Within SCAN, Si<sub>4</sub>Ti<sub>3</sub>Zr [Pm, monoclinic] is found to have an electronic density of states near the Fermi level (within about 0.2 eV) of 0.283 states/eV per atom.

Br<sub>3</sub>NiRb [P6<sub>3</sub>/mmc, hexagonal] (lattice parameters set to RbNiCl<sub>3</sub> values) was studied in PBE, where its largest local magnetic moment (spin contribution) equals 1.359 μB.

Within PET-OMat-S (machine-learned potential), MoN<sub>3</sub>Zr<sub>2</sub> [P-3m1, trigonal] is found to have a lowest q = 0 optical phonon frequency ν<sub>opt</sub> (minus sign if imaginary) of 134.7 cm-1.

Within revPBE, O<sub>8</sub>TiV<sub>3</sub> [P2/m, monoclinic] (-2.25% equibiaxial strain in (001)) is found to have a magnetic moment per atom of 0.25 μ_B/atom.